Simulation summary

[DFT (r2SCAN)] PtIn(100) slab in P213, No. 198: electron work function = 4.4 eV
[DFT (r2SCAN)] Tl2GeO3 in Cmce, No. 64: net magnetic moment μ = 0.0 μ_B/atom
[an optimally tuned hybrid (PBE-based, with a spin-orbit correction)] Ti3GeO8 in P-4m2, No. 115: theoretical direct–fundamental bandgap difference (optimally tuned hybrid functional) = 0.35 eV
[r2SCAN+rVV10] NaBa2PI2 in P-3m1, No. 164: bulk modulus = 25 GPa
[DFT (r2SCAN)] Ra2BaLaPd4 in P21/m, No. 11: formation energy with respect to competing phases = 28 meV atom⁻¹, cohesive energy (E_coh) = 3.76 eV/atom, density of states at the Fermi level = 0.45 per eV per atom
[DFT (r2SCAN)] Au3Ga2 in P4132: formation enthalpy = 0.0 eV/atom
[hybrid DFT (HSE06)] Si4O7 in C2/c, No. 15: theoretical E_gap = 7.1 eV
[DFT (r2SCAN)] ScIr2Al in Fm-3m, (210) surface: specific surface energy = 2.5 J/m^2
[DFT (r2SCAN)] ThB2C(01-15) slab in R-3m, No. 166: specific surface energy = 2.0 J/m^2
[r2SCAN+rVV10] BaCd4Al12Se9S12 in Fmm2, No. 42: atomic volume = 24 Å^3/atom
[r2SCAN+rVV10] CsRbPdGe2(100) slab in Pmma, No. 51: specific surface energy = 0.4 J/m^2
[band alignment in G0W0 (on r2SCAN's bands)] BaSr(O2)2(11-2) slab in C2/m, No. 12: G0W0 ionization potential = 5.30 eV, electron affinity χ at the G_0W_0 level = 0.10 eV
[DFT (r2SCAN)] Pd2PtAl6 in I4/mcm, No. 140: net magnetic moment μ = 0.0 μ_B/atom
[DFT (r2SCAN)] Li3LaAs2 in P-3m1, No. 164: shear modulus μ = 42 GPa, Young's modulus E = 100 GPa
[DFT (r2SCAN)] TaPt3 in Pmmn, No. 59, H interstitial (H_i): binding energy of a single interstitial H atom = -0.68 eV, volume change on inserting one H atom = 3.0 Å3, change in total magnetic moment of the cell on adding one H atom = 0.00 Bohr magnetons
[r2SCANh] AuAl31As31I in R3m, No. 160: net magnetic moment μ = 0.0 μ_B/atom